Simulation summary

Task: estimate the RPBE ΔSCF on r²SCAN+rVV10 geometries result for a surface Ru atom (bonded to H and 9 Ru; 1.2 Å below the adsorbate-free surface's top heavy atom) beside intact adsorbed NEt3 on O(2×2)/Ru(0001) surface with hcp-site O at 1/4 ML coverage (surface concentration Γ = 0.99 nm⁻²) (remark: its lab check passed, but had no case like this).
Answer: E$_B$(Ru 3d5/2) (E$_F$ = 0, calibrated to one experimental line) 279.56 eV and Ru 3d5/2 CLS relative to the substrate component -0.43 eV

Q: What does RPBE ΔSCF on r²SCAN+rVV10 geometries give for a surface Ru atom (bonded to H, 6 Al and 4 Ru, and to C and Zn of the adsorbate; 0.2 Å above the adsorbate-free surface's top heavy atom; one of 2 alike) beside intact adsorbed ZnEt2 on bare RuAl(110) surface (surface concentration Γ = 1.00 nm⁻²) (remark: its lab check passed, but had no case like this; its calibration, in a metal, may not carry over; at best metastable, as a reacted form is lower)?
A: The E$_B$(Ru 3d5/2) (E$_F$ = 0, calibrated to one experimental line) is 278.97 eV.